DFT results

formula & space group & theory & remark & formation enthalpy [eV per atom] \\
\hline
HfHgSe2 & P3m1 & DFT-LDA & doubtful: it includes the strain energy of another functional's geometry & -0.88 \\
InGa6P4Sb3 & Cm, no. 8 & DFT-LDA & doubtful: it includes the strain energy of another functional's geometry & -0.20 \\